DFT results

Within PBE+D3(BJ), a two-dimensional crystal of monoclinic Cd3HgCl5Br3 (Cm) (2 layers thick) is found to have a hole mass (harmonic mean over directions) of 0.953 m_e.
monoclinic ScAlSi2O7 (C2) was studied in PBEsol (remark: doubtful), where its hole mass (harmonic mean over directions) equals 2.755 m_e.
tetragonal BaSr3Sc2Nb2O12 (P4mm) was studied in LDA (remark: doubtful), where its hole mass (harmonic mean over directions) equals 1.506 m_e.
Within PBE+D3(BJ), a sheet of Sb2Se2Te (R3m) (1 layer) is found to have a hole mass (harmonic mean over directions) of 0.244 m_e.
TaAsO5 (C2/c) was studied in PBE (remark: doubtful), where its hole mass (harmonic mean over directions) equals 2.801 m_e.
Within LDA, In2Al2As2SbP (Pm) is found to have a hole mass (harmonic mean over directions) of 0.320 m_e, an energy of mixing from InAlAsSb and InAlAsP in the Pmn21 structure of 16.54 meV/atom, a shear modulus (Hill average) of 33.79 GPa, a Young's modulus (Hill average) of 86.33 GPa, a highest zone-centre vibration of the computed cell of 395.8 cm⁻¹ and a Poisson's ratio (Hill average) of 0.277.
LuScGa2O6 (P-3m1) was studied in PBEsol (remark: doubtful), where its hole mass (harmonic mean over directions) equals 1.060 m_e.
Within PBE+D3(BJ), monoclinic In4Se3S (Cm) is found to have a hole mass (harmonic mean over directions) of 0.154 m_e.
Ba2SrZr2SnO9 (Cmmm) was studied in r²SCAN (remark: doubtful), where its hole mass (harmonic mean over directions) equals 1.241 m_e.
orthorhombic Bi2S2BrCl (Pmn21) was studied in LDA, where its hole mass (harmonic mean over directions) equals 0.743 m_e.
rhombohedral InGaSe2 (R3m) was studied in TPSS, where its hole mass (harmonic mean over directions) equals 0.157 m_e.
Within PBE+SOC, cubic Cu4BrCl3 (P-43m) is found to have a hole mass (harmonic mean over directions) of 0.802 m_e, a shear modulus (Hill average) of 11.40 GPa, a Young's modulus (Hill average) of 31.66 GPa, a highest zone-centre vibration of the computed cell of 219.2 cm⁻¹, an energy of mixing from CuCl and CuBr in the F-43m structure of 2.782 meV/atom and a Poisson's ratio (Hill average) of 0.388.
orthorhombic Ga3AlP4 (Amm2) was studied in PBEsol, where its hole mass (harmonic mean over directions) equals 0.235 m_e and its highest zone-centre vibration of the computed cell equals 437.8 cm⁻¹.
trigonal Sc2InAlN4 (P3m1) was studied in PBE, where its hole mass (harmonic mean over directions) equals 0.602 m_e.
A two-dimensional crystal of O1-NiO2 (layer number N = 1) was studied in PBE+D3(BJ) (remark: doubtful), where its hole mass (harmonic mean over directions) equals 4.113 m_e.
Within PBE+D3, monoclinic Mg2Cd2Te3Se (C2) is found to have a hole mass (harmonic mean over directions) of 0.262 m_e and an energy of mixing from MgCdTe2 and MgCdSe2 in the I-42d structure of 5.775 meV/atom.